First-principles data

According to r2SCAN, orthorhombic Sr4AuIn3 (space group Pmm2, orthorhombic) has a density of 5.431 g/cc, an average nearest-neighbor distance of 3.193 angstrom, a cell parameter a of 4.444 angstrom, a b of 4.957 angstrom, a cell parameter along the c axis of 12.38 angstrom and a ⟨d_NN⟩ (In site, 2-fold coordination) of 3.021 angstrom.

According to HSEsol, monoclinic Mn16PbGe (space group C2/m, monoclinic) has a cell volume per atom of 10.8 Å3/atom.